Relaxed structures from a DFT study of these cases:
- an O vacancy with added NH near the interface of SiO2 on Si(001) (model 2)
- an O vacancy near the interface of SiO2 on Si(001) (model 2)

They can include metastable forms and reference structures, such as a clean host or a free molecule. Learned potentials proposed many of the starting structures, and made any amorphous part.

A periodic cell (H7NO83Si167), relaxed in r2SCAN:
258
Lattice="12.1738 0 0 0 12.1738 0 0.0833 -0.0539 29.9199" pbc="T T T"
H 12.121 8.111 0.044
Si 9.067 6.93 0.216
Si 6.986 10.704 0.517
Si 4.112 5.22 0.658
O 7.841 7.889 0.695
Si 0.92 0.364 0.828
O 8.619 5.53 0.898
H 3.503 1.196 1.095
Si 10.062 2.988 1.109
O 3.857 6.765 1.073
Si 11.16 7.726 1.098
Si 4.889 1.72 1.202
Si 0.025 4.097 1.238
O 2.022 11.383 1.183
Si 10.877 11.599 1.224
O 2.964 9.063 1.908
Si 7.295 8.818 1.951
Si 6.12 0.014 2.205
Si 8.72 4.57 2.228
Si 1.111 2.305 2.3
Si 4.713 3.717 2.362
Si 3.526 7.613 2.431
Si 9.9 1.107 2.469
Si 12.034 6.05 2.494
Si 10.976 9.63 2.463
Si 2.493 10.524 2.489
Si 6.714 4.245 3.531
Si 5.569 7.973 3.524
Si 7.904 0.63 3.631
Si 9.013 9.166 3.628
Si 4.336 11.464 3.632
Si 2.936 2.969 3.683
Si 1.778 6.648 3.726
Si 10.241 5.439 3.834
Si 0.606 10.191 3.849
Si 11.618 1.776 3.873
Si 6.104 6.093 4.907
Si 3.651 1.131 4.989
Si 7.278 2.446 4.992
Si 4.915 9.682 5.038
Si 8.464 10.969 5.029
Si 2.366 4.801 5.06
Si 9.608 7.327 5.062
Si 0.016 12.079 5.145
Si 10.937 3.621 5.159
Si 1.193 8.4 5.19
Si 4.263 5.446 6.319
Si 1.863 0.534 6.433
Si 5.458 1.797 6.366
Si 9.078 3.005 6.435
Si 7.826 6.676 6.423
Si 3.074 9.065 6.425
Si 6.679 10.33 6.427
Si 10.302 11.515 6.425
Si 0.584 4.237 6.49
Si 11.47 7.859 6.454
Si 4.851 3.629 7.732
Si 9.696 1.17 7.784
Si 1.216 2.371 7.785
Si 8.469 4.843 7.783
Si 12.109 6.053 7.83
Si 3.647 7.234 7.76
Si 7.251 8.501 7.796
Si 10.905 9.701 7.805
Si 2.447 10.892 7.794
Si 6.056 12.151 7.766
Si 7.876 0.56 9.14
Si 11.547 1.757 9.134
Si 3.032 3.014 9.131
Si 6.655 4.217 9.146
Si 1.798 6.677 9.138
Si 0.59 10.304 9.141
Si 10.288 5.432 9.175
Si 5.428 7.878 9.151
Si 9.08 9.094 9.159
Si 4.244 11.539 9.155
Si 3.629 1.189 10.519
Si 7.241 2.364 10.505
Si 10.908 3.573 10.491
Si 2.399 4.841 10.485
Si 6.063 6.062 10.5
Si 9.699 7.284 10.522
Si 1.188 8.494 10.528
Si 4.809 9.704 10.514
Si 8.491 10.927 10.521
Si 12.164 12.117 10.525
Si 9.081 2.931 11.84
Si 0.557 4.223 11.829
Si 4.234 5.446 11.843
Si 6.637 10.332 11.84
Si 1.815 0.571 11.899
Si 5.43 1.777 11.917
Si 7.877 6.689 11.873
Si 11.519 7.902 11.893
Si 2.99 9.123 11.916
Si 10.34 11.497 11.893
Si 8.453 4.783 13.127
Si 1.196 2.431 13.207
Si 4.827 3.643 13.242
Si 12.079 6.032 13.19
Si 3.625 7.255 13.207
Si 7.292 8.568 13.212
Si 9.709 1.129 13.252
Si 10.959 9.711 13.332
Si 2.393 10.939 13.337
Si 5.993 12.083 13.272
Si 10.214 5.379 14.514
Si 1.75 6.633 14.487
Si 5.478 7.914 14.531
Si 7.858 0.446 14.575
Si 11.557 1.83 14.563
Si 3 3.044 14.598
Si 6.69 4.228 14.565
Si 9.086 9.143 14.663
Si 0.58 10.384 14.763
Si 4.214 11.479 14.752
Si 7.34 2.339 15.806
Si 9.333 7.113 15.826
Si 10.892 3.618 15.943
Si 2.404 4.898 15.944
Si 6.303 6.168 15.859
Si 1.175 8.397 15.922
Si 3.607 1.246 15.984
Si 12.117 0.147 16.096
Si 4.831 9.561 16.102
Si 8.494 10.936 16.15
O 7.82 6.655 16.45
Si 11.413 7.518 16.985
Si 4.164 6.007 17.119
Si 5.521 1.925 17.175
Si 9.21 2.511 17.207
Si 10.077 0.183 17.349
Si 0.386 4.618 17.3
Si 3.2 8.234 17.296
Si 1.779 0.904 17.427
Si 6.733 9.978 17.493
O 12.041 6.139 17.606
O 5.311 3.356 17.916
O 11.192 8.585 18.194
H 2.185 11.884 18.223
O 5.893 0.879 18.358
O 8.728 3.284 18.596
Si 4.322 4.32 18.754
N 0.413 3.89 18.899
O 3.051 8.615 18.892
Si 6.137 11.61 19.031
Si 1.6 2.658 19.12
O 3.041 3.421 19.213
O 8.838 7.928 19.244
Si 7.271 8.416 19.267
O 6.295 7.11 19.432
H 10.6 5.458 19.477
Si 10.25 8.68 19.492
Si 10.577 11.725 19.574
O 4.755 11.162 19.746
O 9.986 10.232 19.767
O 12.171 11.837 19.906
Si 11.436 4.427 20.101
O 5.127 4.8 20.077
O 7.309 11.787 20.143
Si 8.831 3.296 20.219
O 1.224 1.923 20.536
Si 3.023 8.232 20.467
H 7.075 9.205 20.508
O 10.423 3.219 20.555
Si 5.467 6.298 20.584
O 11.048 8.069 20.735
O 9.807 0.35 20.753
O 7.958 2.083 20.817
O 4.051 7.04 20.831
O 2.491 11.864 20.847
O 1.51 7.842 20.87
Si 1.036 0.364 20.955
O 8.223 4.608 20.962
Si 8.234 0.522 21.108
Si 3.853 11.044 21.07
O 3.482 9.503 21.339
O 12.069 5.038 21.467
Si 0.173 8.289 21.665
O 6.349 6.106 21.933
O 0.327 9.799 22.201
Si 7.366 4.893 22.321
O 4.708 11.567 22.324
O 0.49 0.19 22.472
H 7.968 0.189 22.508
O 6.587 3.552 22.787
Si 12.066 5.707 22.936
O 12.066 7.32 22.905
Si 0.089 10.997 23.261
O 5.094 1.576 23.643
O 1.278 5.316 23.63
O 8.302 5.314 23.578
O 10.704 11.034 23.678
Si 4.722 0.022 23.804
O 10.865 5.291 23.913
Si 6.159 2.689 24.083
O 3.26 12.056 24.465
Si 9.487 4.859 24.594
O 1.005 10.784 24.588
O 5.792 11.444 24.737
O 7.387 1.913 24.807
O 9.584 3.252 24.774
O 8.28 10.672 24.79
O 5.635 6.323 24.914
O 6.412 8.882 24.911
Si 9.785 11.2 24.999
O 5.474 3.7 25.131
O 3.251 5.169 25.145
Si 1.653 5.233 25.182
O 9.691 0.618 25.306
Si 6.811 10.383 25.373
Si 2.394 11.064 25.386
Si 8.86 1.994 25.476
Si 4.784 5.088 25.534
O 0.992 3.849 25.706
O 3.223 9.706 25.71
Si 6.067 7.598 25.819
O 9.266 5.548 26.052
O 1.158 6.529 26.053
O 10.453 10.236 26.109
O 2.899 2.302 26.742
O 7.354 7.232 26.727
O 4.817 7.934 26.781
O 0.426 1.46 26.868
Si 1.368 2.801 26.874
O 2.124 11.677 26.852
O 6.736 10.471 27.008
O 8.744 2.287 27.058
O 4.836 5.197 27.146
Si 3.672 9.007 27.117
H 3.638 2.678 27.232
Si 8.312 6.049 27.267
O 11.967 8.426 27.419
Si 1.05 7.359 27.454
Si 11.127 9.829 27.512
Si 0.912 0.138 27.7
O 2.384 8.25 27.739
O 7.386 4.809 27.782
O 12.04 11.104 27.926
O 5.494 2.916 28.083
O 5.531 0.271 28.231
O 1.088 3.588 28.242
Si 5.85 4.505 28.178
O 4.362 10.065 28.157
Si 5.802 10.829 28.316
O 9.286 0.148 28.465
Si 8.875 1.716 28.549
O 9.167 6.629 28.519
O 0.936 6.225 28.628
O 9.94 9.761 28.644
Si 5.874 1.645 29.032
O 1.312 0.663 29.181
O 7.464 1.778 29.333
Si 1.311 4.77 29.297
O 9.884 2.63 29.418
Si 9.365 11.055 29.518
O 5.53 5.101 29.641
O 2.898 4.717 29.707

A periodic cell (H7NO83Si167), relaxed in HSE06:
258
Lattice="12.1738 0 0 0 12.1738 0 0.0833 -0.0539 29.9199" pbc="T T T"
H 12.098 8.092 0.063
Si 9.049 6.918 0.239
Si 6.996 10.703 0.528
Si 4.112 5.226 0.674
O 7.828 7.879 0.719
Si 0.921 0.364 0.852
O 8.61 5.524 0.932
H 3.509 1.194 1.139
Si 10.059 2.989 1.136
O 3.882 6.766 1.104
Si 11.142 7.717 1.121
Si 4.897 1.716 1.226
O 2.026 11.39 1.211
Si 0.016 4.098 1.259
Si 10.883 11.595 1.251
O 2.965 9.063 1.928
Si 7.294 8.819 1.967
Si 6.131 0.009 2.219
Si 1.11 2.309 2.314
Si 8.722 4.567 2.259
Si 4.721 3.718 2.373
Si 9.905 1.104 2.49
Si 12.027 6.049 2.516
Si 3.53 7.618 2.451
Si 10.976 9.625 2.482
Si 2.497 10.523 2.507
Si 5.572 7.981 3.542
Si 7.909 0.628 3.647
Si 6.715 4.242 3.551
Si 9.012 9.167 3.642
Si 4.344 11.462 3.642
Si 2.941 2.969 3.689
Si 1.778 6.649 3.737
Si 11.623 1.777 3.887
Si 10.242 5.438 3.857
Si 0.608 10.188 3.862
Si 6.107 6.095 4.917
Si 3.655 1.131 4.993
Si 7.279 2.443 5.005
Si 8.466 10.968 5.042
Si 2.368 4.799 5.065
Si 9.607 7.33 5.074
Si 4.919 9.686 5.053
Si 10.939 3.619 5.173
Si 1.195 8.398 5.201
Si 0.019 12.077 5.153
Si 4.264 5.445 6.322
Si 1.867 0.533 6.434
Si 5.459 1.794 6.372
Si 9.079 3.002 6.443
Si 7.827 6.676 6.432
Si 3.077 9.066 6.431
Si 6.683 10.33 6.437
Si 10.305 11.513 6.431
Si 0.588 4.237 6.496
Si 11.471 7.859 6.46
Si 4.852 3.628 7.733
Si 9.698 1.167 7.787
Si 1.219 2.369 7.785
Si 8.47 4.841 7.785
Si 12.111 6.053 7.832
Si 3.648 7.232 7.761
Si 7.251 8.5 7.801
Si 10.908 9.7 7.808
Si 2.448 10.891 7.795
Si 6.056 12.151 7.771
Si 7.878 0.559 9.139
Si 11.55 1.754 9.131
Si 3.034 3.012 9.129
Si 6.655 4.215 9.145
Si 1.8 6.677 9.136
Si 0.592 10.303 9.14
Si 10.289 5.43 9.173
Si 5.428 7.876 9.15
Si 9.082 9.092 9.158
Si 4.245 11.537 9.154
Si 3.629 1.186 10.513
Si 7.24 2.361 10.499
Si 10.909 3.57 10.483
Si 2.4 4.84 10.478
Si 6.063 6.06 10.496
Si 9.7 7.282 10.517
Si 1.188 8.492 10.524
Si 4.807 9.702 10.51
Si 8.491 10.925 10.516
Si 12.165 12.115 10.52
Si 9.082 2.927 11.828
Si 0.558 4.222 11.816
Si 4.234 5.444 11.834
Si 6.636 10.331 11.83
Si 1.816 0.566 11.891
Si 5.43 1.774 11.909
Si 7.878 6.688 11.865
Si 11.52 7.901 11.884
Si 2.99 9.119 11.909
Si 10.341 11.494 11.885
Si 8.455 4.777 13.11
Si 9.706 1.126 13.238
Si 1.196 2.429 13.188
Si 4.826 3.641 13.227
Si 12.078 6.028 13.175
Si 3.624 7.251 13.198
Si 7.29 8.568 13.197
Si 10.959 9.709 13.321
Si 2.393 10.933 13.326
Si 5.99 12.08 13.261
Si 11.557 1.825 14.539
Si 6.691 4.225 14.543
Si 10.216 5.37 14.495
Si 1.747 6.626 14.473
Si 5.478 7.913 14.514
Si 7.856 0.444 14.559
Si 2.998 3.041 14.578
Si 9.082 9.144 14.645
Si 4.214 11.471 14.738
Si 0.581 10.378 14.751
Si 7.338 2.339 15.787
Si 6.305 6.166 15.831
Si 9.329 7.109 15.796
Si 10.895 3.607 15.92
Si 2.4 4.891 15.926
Si 1.169 8.385 15.909
Si 3.604 1.242 15.959
Si 12.12 0.147 16.069
Si 4.831 9.553 16.089
Si 8.488 10.935 16.131
O 7.821 6.649 16.418
Si 11.404 7.5 16.965
Si 5.514 1.925 17.148
Si 4.167 6.001 17.084
Si 9.212 2.509 17.179
Si 10.078 0.187 17.31
Si 0.384 4.603 17.285
Si 3.198 8.22 17.271
Si 1.776 0.911 17.401
Si 6.729 9.979 17.482
O 12.02 6.116 17.572
O 5.301 3.355 17.884
O 11.184 8.549 18.184
H 2.179 11.894 18.2
O 5.888 0.877 18.323
O 8.748 3.28 18.573
Si 4.322 4.323 18.725
N 0.416 3.888 18.889
O 3.041 8.578 18.869
Si 6.13 11.619 19.012
Si 1.608 2.659 19.098
O 3.042 3.429 19.186
O 8.833 7.935 19.252
Si 7.269 8.426 19.265
O 6.287 7.128 19.436
H 10.631 5.475 19.489
Si 10.249 8.681 19.479
Si 10.577 11.731 19.533
O 9.989 10.239 19.707
O 4.753 11.187 19.739
O 12.166 11.846 19.877
O 5.129 4.804 20.043
Si 11.45 4.425 20.101
O 7.303 11.797 20.119
Si 8.838 3.298 20.195
Si 3.024 8.219 20.448
O 1.246 1.911 20.508
O 10.427 3.223 20.536
H 7.073 9.226 20.496
Si 5.463 6.293 20.571
O 9.803 0.349 20.709
O 11.049 8.107 20.734
O 7.966 2.085 20.787
O 4.041 7.021 20.819
O 2.475 11.831 20.822
Si 1.036 0.357 20.928
O 8.228 4.603 20.947
O 1.51 7.856 20.869
Si 8.237 0.526 21.076
Si 3.848 11.039 21.054
O 3.509 9.489 21.301
O 12.076 5.009 21.48
Si 0.174 8.296 21.666
O 6.346 6.086 21.917
O 0.334 9.792 22.229
Si 7.372 4.885 22.305
O 4.671 11.56 22.325
O 0.489 0.188 22.445
H 7.98 0.191 22.477
O 6.605 3.542 22.78
Si 12.059 5.697 22.938
O 12.059 7.307 22.885
Si 0.101 11.011 23.262
O 5.122 1.562 23.623
O 8.305 5.31 23.562
O 1.262 5.316 23.65
O 10.721 11.054 23.694
Si 4.736 0.016 23.8
O 10.854 5.3 23.917
Si 6.159 2.694 24.075
O 3.296 12.072 24.506
Si 9.477 4.869 24.596
O 1.03 10.823 24.579
O 5.822 11.428 24.701
O 7.379 1.947 24.837
O 9.581 3.266 24.793
O 8.301 10.657 24.81
O 5.64 6.324 24.924
O 6.429 8.875 24.927
Si 9.796 11.21 25.009
O 5.431 3.705 25.09
O 3.241 5.212 25.149
Si 1.644 5.246 25.199
O 9.674 0.627 25.303
Si 6.824 10.378 25.376
Si 2.403 11.086 25.402
Si 8.858 2.007 25.492
Si 4.772 5.094 25.526
O 1.003 3.858 25.73
O 3.214 9.722 25.734
Si 6.065 7.596 25.832
O 9.24 5.561 26.051
O 1.141 6.533 26.073
O 10.475 10.261 26.124
O 2.892 2.306 26.767
O 7.337 7.231 26.756
O 4.805 7.935 26.774
O 0.422 1.478 26.906
Si 1.368 2.813 26.901
O 2.115 11.697 26.863
O 6.724 10.487 27.006
O 8.763 2.283 27.076
O 4.83 5.177 27.137
Si 3.669 9.008 27.128
H 3.634 2.667 27.256
Si 8.297 6.044 27.281
O 11.972 8.443 27.438
Si 1.045 7.367 27.47
Si 11.135 9.845 27.529
Si 0.913 0.151 27.724
O 2.384 8.248 27.747
O 7.369 4.802 27.783
O 12.046 11.116 27.951
O 5.477 2.909 28.102
Si 5.836 4.497 28.18
O 4.372 10.05 28.173
O 5.516 0.263 28.258
O 1.095 3.608 28.263
Si 5.803 10.827 28.326
O 9.295 0.159 28.502
O 9.145 6.61 28.543
Si 8.874 1.721 28.57
O 0.93 6.239 28.648
O 9.946 9.776 28.655
Si 5.866 1.639 29.047
O 1.312 0.663 29.208
O 7.454 1.772 29.333
Si 1.301 4.787 29.32
O 9.864 2.64 29.45
Si 9.373 11.06 29.541
O 5.509 5.1 29.635
O 2.878 4.74 29.753

A periodic cell (H7NO83Si167), relaxed in HSE06:
258
Lattice="12.1738 0 0 0 12.1738 0 0.0833 -0.0539 29.9199" pbc="T T T"
H 12.092 8.162 0.079
Si 9.042 6.94 0.243
Si 7.025 10.743 0.561
Si 4.093 5.249 0.699
O 7.83 7.924 0.698
Si 0.929 0.403 0.844
O 8.59 5.571 0.971
Si 10.045 3.006 1.119
O 3.882 6.799 1.098
Si 11.14 7.746 1.12
H 3.523 1.222 1.181
Si 0.003 4.094 1.248
O 2.041 11.426 1.177
Si 4.91 1.751 1.256
Si 10.908 11.636 1.289
O 2.983 9.098 1.914
Si 7.307 8.843 1.968
Si 6.15 0.045 2.236
Si 1.125 2.334 2.313
Si 8.729 4.585 2.268
Si 4.736 3.755 2.392
Si 3.539 7.652 2.443
Si 9.92 1.144 2.505
Si 12.041 6.065 2.49
Si 10.988 9.647 2.491
Si 2.511 10.561 2.479
Si 5.585 8.004 3.533
Si 6.734 4.267 3.559
Si 9.027 9.185 3.641
Si 4.355 11.491 3.633
Si 7.929 0.655 3.656
Si 2.952 3 3.693
Si 1.789 6.673 3.721
Si 10.269 5.454 3.849
Si 0.633 10.215 3.847
Si 11.646 1.81 3.891
Si 6.128 6.124 4.912
Si 3.678 1.16 4.985
Si 7.308 2.473 5.006
Si 4.938 9.714 5.037
Si 8.491 10.99 5.035
Si 2.389 4.833 5.061
Si 9.635 7.348 5.062
Si 0.047 12.101 5.14
Si 10.973 3.65 5.176
Si 1.22 8.424 5.185
Si 4.29 5.474 6.316
Si 1.895 0.558 6.424
Si 5.486 1.825 6.358
Si 9.112 3.027 6.437
Si 7.854 6.698 6.417
Si 11.498 7.882 6.445
Si 3.102 9.089 6.414
Si 6.705 10.356 6.419
Si 10.336 11.533 6.413
Si 0.619 4.266 6.497
Si 6.098 0.01 7.743
Si 4.883 3.654 7.72
Si 9.742 1.186 7.767
Si 1.254 2.392 7.775
Si 8.502 4.867 7.771
Si 12.144 6.084 7.826
Si 3.681 7.266 7.751
Si 7.279 8.525 7.776
Si 10.937 9.723 7.789
Si 2.485 10.915 7.779
Si 7.926 0.575 9.111
Si 11.589 1.77 9.118
Si 3.072 3.031 9.117
Si 6.69 4.242 9.126
Si 1.837 6.709 9.124
Si 5.466 7.911 9.135
Si 9.108 9.111 9.129
Si 0.624 10.326 9.114
Si 4.296 11.57 9.118
Si 10.321 5.454 9.158
Si 3.673 1.197 10.491
Si 7.295 2.38 10.459
Si 10.949 3.591 10.46
Si 2.449 4.868 10.454
Si 6.103 6.092 10.472
Si 9.729 7.309 10.49
Si 1.231 8.531 10.503
Si 4.878 9.759 10.483
Si 8.528 10.938 10.49
Si 12.2 12.126 10.507
Si 9.123 2.947 11.803
Si 0.608 4.242 11.777
Si 4.281 5.474 11.811
Si 7.913 6.72 11.847
Si 11.551 7.931 11.845
Si 3.054 9.194 11.85
Si 6.698 10.365 11.841
Si 1.864 0.557 11.869
Si 5.494 1.78 11.858
Si 10.37 11.49 11.86
Si 1.254 2.434 13.124
Si 8.502 4.808 13.077
Si 12.13 6.061 13.114
Si 3.703 7.345 13.11
Si 9.715 1.119 13.193
Si 4.919 3.645 13.162
Si 7.359 8.594 13.207
Si 10.991 9.713 13.313
Si 2.437 10.939 13.343
Si 6.034 12.122 13.265
Si 1.815 6.757 14.334
Si 11.602 1.776 14.424
Si 10.277 5.405 14.439
Si 3.094 3.026 14.473
Si 6.754 4.243 14.523
Si 5.525 7.952 14.493
Si 7.883 0.502 14.585
Si 9.146 9.152 14.685
Si 0.609 10.335 14.759
Si 4.263 11.502 14.753
Si 2.594 5.006 15.611
Si 10.981 3.579 15.746
Si 6.368 6.193 15.788
Si 9.414 7.093 15.837
Si 7.421 2.418 15.851
Si 12.16 0.138 15.996
Si 3.655 1.291 15.967
Si 1.168 8.331 15.959
Si 4.864 9.558 16.098
Si 8.498 10.966 16.135
O 7.883 6.642 16.402
Si 0.674 4.469 16.82
Si 4.245 6.024 16.997
Si 11.497 7.24 17.099
Si 10.114 0.256 17.215
Si 5.574 1.971 17.187
Si 9.377 2.582 17.187
Si 3.221 8.203 17.269
Si 1.772 0.924 17.356
O 12.141 5.796 17.532
Si 6.756 9.943 17.516
O 5.372 3.343 18.036
H 2.155 11.962 18.228
O 5.974 0.828 18.26
Si 1.457 3.047 18.458
O 11.326 7.978 18.527
O 9.164 3.321 18.664
Si 4.296 4.379 18.657
O 3 8.493 18.875
O 2.939 3.549 18.962
Si 6.03 11.577 19.003
O 9.959 10.125 19.104
Si 7.274 8.384 19.336
H 11.999 4.234 19.41
O 8.825 7.842 19.414
Si 10.515 11.622 19.359
O 6.247 7.118 19.487
Si 10.248 8.607 19.524
O 4.564 11.284 19.63
N 0.288 3.368 19.677
O 12.08 11.645 19.823
O 4.883 4.918 20.062
O 7.087 11.657 20.23
Si 8.877 3.171 20.258
O 7.873 1.936 20.497
Si 2.931 8.289 20.481
H 7.051 9.204 20.547
O 9.661 0.035 20.605
Si 5.376 6.342 20.632
O 2.363 -0.031 20.752
O 8.2 4.474 20.948
O 1.43 7.869 20.909
Si 8.138 0.425 21.001
O 4.058 7.227 20.974
O 10.97 8.64 20.957
Si 3.673 11.212 20.968
O 10.243 2.861 21.054
Si 0.785 12.13 21.105
Si 11.855 2.856 21.173
O 3.23 9.687 21.214
O 0.307 1.424 21.541
Si 12.199 7.907 21.711
O 11.705 6.378 21.85
O 6.299 5.984 21.921
O 4.546 11.67 22.237
Si 7.327 4.776 22.292
O 0.609 11.115 22.322
H 7.974 0.283 22.448
O 12.195 3.843 22.4
O 6.571 3.412 22.747
Si 11.973 5.303 23.014
O 0.153 8.694 23.127
Si 12.22 10.257 23.546
O 8.246 5.208 23.558
O 4.985 1.545 23.732
Si 4.605 -0.015 23.77
O 1.131 5.792 23.76
O 10.697 10.74 23.805
Si 6.104 2.635 24.088
O 10.785 5.368 24.089
O 3.157 11.916 24.442
Si 9.395 4.807 24.634
O 5.715 11.374 24.625
O 7.33 1.874 24.836
O 9.545 3.197 24.764
O 8.203 10.629 24.803
O 0.963 10.519 24.859
O 3.223 5.232 25.037
O 5.609 6.337 24.981
O 6.324 8.863 24.987
Si 9.72 11.1 25.04
O 5.449 3.726 25.07
O 9.65 0.545 25.223
Si 1.642 5.41 25.226
Si 6.723 10.378 25.371
Si 8.831 1.925 25.453
Si 4.73 5.085 25.509
Si 2.375 10.992 25.501
O 0.967 3.988 25.651
Si 6.021 7.589 25.913
O 3.279 9.717 25.91
O 9.129 5.473 26.087
O 1.27 6.626 26.23
O 10.309 10.203 26.245
O 2.894 2.454 26.579
Si 1.366 2.916 26.803
O 7.325 7.242 26.797
O 0.432 1.569 26.864
O 4.803 7.894 26.926
O 2.126 11.774 26.888
O 8.767 2.213 27.039
O 6.653 10.541 26.998
O 4.723 5.134 27.124
H 3.608 2.627 27.199
Si 8.236 6.018 27.316
Si 3.702 8.997 27.304
O 12.002 8.509 27.519
Si 1.072 7.437 27.617
Si 11.118 9.884 27.593
Si 0.89 0.237 27.698
O 7.282 4.793 27.799
O 12.002 11.211 27.881
O 2.401 8.306 27.96
O 5.399 2.9 28.113
O 1.149 3.699 28.183
Si 5.746 4.489 28.174
O 5.476 0.277 28.302
O 4.413 10.033 28.337
Si 5.82 10.856 28.379
O 9.282 0.158 28.538
Si 8.861 1.719 28.557
O 9.122 6.573 28.557
O 0.897 6.284 28.759
O 9.995 9.794 28.779
Si 5.841 1.658 29.068
O 1.268 0.732 29.195
O 7.434 1.805 29.302
Si 1.289 4.798 29.332
O 9.843 2.655 29.432
O 5.458 5.113 29.625
Si 9.389 11.094 29.613
O 2.848 4.743 29.814
